Simulation summary

According to DFT-HSE06, an O vacancy with added N near the interface of Al2O3 on Al0.25Ga0.75N(0001) (0.8 Å into the amorphous Al2O3 from interface 1, the Ga face, (0001), of Al0.25Ga0.75N against Al2O3) (remark: one site in one model; the glass itself may hold the carrier; a lower electronic state wasn't relaxed; this method missed its lab check) has an ε(+3/+2) − E_VBM, Al0.25Ga0.75N of 0.30 eV.